{"compound": "monoclinic zirconia", "space_group": "P21/c, no. 14", "system": "complex formed by a vacant O site and a Cl substitutional on O (Va_O–Cl_O), charge 0, spin 1/2, on the O site with 3 Zr at a mean 2.09 Å and the O site with 3 Zr at a mean 2.09 Å, about C1 symmetry, nucleus: Zr with 6 O at 2.03 to 2.32 Å and 1 Cl at 2.47 Å, 4.59 Å from the atom with the most spin", "method": "r²SCAN on HSE06 geometries", "remark": "hardly checked against measurements for such a metal; the orbital term is left out, and may be large; the isotropic part lacks core polarization; in a test radical the isotropic part was over 25% off the all-electron value", "⁹¹Zr dipolar hyperfine term T (A∥ = a_iso + 2T) [MHz]": -0.73}